HSE12+SOC run on Ti3W3Al2C4 [P3m1], substitutional Mo on the Ti site (site 3 of 3), 16.7% Mo doping finished: density of states within about 0.4 eV of the Fermi level = 0.353 states/eV per atom
r2SCAN run on AgCuZnGeTe4 [I-4], substitutional Cd on the Ag site, 12.5% Cd doping finished: density of states within about 0.4 eV of the Fermi level = 0.175 states/eV per atom